[RPA@r²SCAN] tetragonal perovskite SnSrO3: E_form = -2.54 eV per atom
[PET-OMat-S (machine-learned potential)] rhombohedral Zr3N2 (space group R-3c, rhombohedral): E_form = -1.50 eV per atom
[r2SCAN meta-GGA] trigonal Sn2Cd2SSe3 (space group P3m1, trigonal): E_form = -0.47 eV per atom
[GGA-PBEsol] trigonal Al3InP3As (space group P3m1, trigonal): E_form = -0.43 eV per atom
[GGA-PBEsol] rhombohedral Mg2SeTe (space group R3m, rhombohedral): E_form = -0.99 eV per atom
[PET-MAD-S 1.6+D3(BJ) (machine-learned potential)] tetragonal MgCs2H4 (space group I4/mmm, tetragonal): E_form = -0.34 eV per atom
[PBEsol+SOC] orthorhombic AuInSb2 (space group Pmm2, orthorhombic) (remark: doubtful: it includes the strain energy of another functional's geometry): E_form = 0.01 eV per atom
[GGA-PBEsol] orthorhombic SnCGeSi5 (space group Pmm2, orthorhombic): E_form = 0.27 eV per atom
[DFT-LDA] PbSnSSe (space group R3m) (remark: doubtful: it includes the strain energy of another functional's geometry): E_form = -0.50 eV per atom
[r²SCAN+D3(BJ)] orthorhombic Li4WTa5 (space group Cmmm, orthorhombic): E_form = 0.37 eV per atom
[HSE06 hybrid DFT] tetragonal AgLaZnCa (space group P4mm, tetragonal): E_form = -0.28 eV per atom
[rMS-RPBEl] trigonal Ag3Te2 (space group P-3m1, trigonal): E_form = -0.03 eV per atom
[r2SCAN meta-GGA] rhombohedral NbTlO3 (space group R3m, rhombohedral): E_form = -2.26 eV per atom
[r2SCAN meta-GGA] PbMgSnTe3 (space group Imm2): E_form = -0.56 eV per atom
[r²SCAN+rVV10] trigonal Pt3NiCo5 (space group P31m, trigonal): E_form = -0.02 eV per atom
[r2SCAN meta-GGA] tetragonal PtMn3As (space group P-4m2, tetragonal): E_form = -0.15 eV per atom